DFT results

formula	symmetry	method	formation energy [eV atom⁻¹]
Fe₃Ni₃Ge₂	R3m, No. 160	r2SCAN	-0.14